Cd4Hg2S3SeTe2 [Cm]
functional: SCAN
remark: doubtful: it includes the strain energy of another functional's geometry
E_f: -0.44 eV/atom

Ca2CuZn3 [R-3m]
functional: HSE06
E_f: -0.19 eV/atom

C5Si3W2 [P3m1]
functional: PBEsol
E_f: 0.20 eV/atom

ordered PbSe0.5Te0.5 [Pmmn]
functional: LDA
remark: doubtful: it includes the strain energy of another functional's geometry
E_f: -0.37 eV/atom

Sn2Si3 [C2/m]
functional: PBEsol
E_f: 0.10 eV/atom

CsIO6Ti [P312]
functional: MACE-MPA-0 (machine-learned potential)
E_f: -1.71 eV/atom

Cu4Zn5 [I4/mmm]
functional: MACE-MPA-0 (machine-learned potential)
E_f: -0.07 eV/atom

Co3VZn2 [P4/mmm]
functional: optB88-vdW
remark: doubtful: it includes the strain energy of another functional's geometry
E_f: -0.12 eV/atom

GeMoTe3 [R-3]
functional: rVV10
E_f: 0.06 eV/atom

Cu2Hg2In2S5Te [P1]
functional: r2SCAN+D3(BJ)+SOC
E_f: -0.49 eV/atom

AlB2 [P6/mmm]
functional: HSE06
remark: doubtful: it includes the strain energy of another functional's geometry
E_f: -0.05 eV/atom
lab value: formation enthalpy -16 kcal/mol (298 K)

As2BeMg3O [P4/mmm]
functional: r2SCAN
E_f: -0.87 eV/atom

PdPtTe10 [P-1]
functional: PET-OMat-S (machine-learned potential)
E_f: -0.15 eV/atom

GaNi2Sc3 [P4/mmm]
functional: HSE06
E_f: -0.57 eV/atom

Si4TiWZr2 [Pm]
functional: MACE-MPA-0 (machine-learned potential)
E_f: -0.65 eV/atom

InSbSeTe2 [C2/m]
functional: BEEF-vdW
E_f: -0.27 eV/atom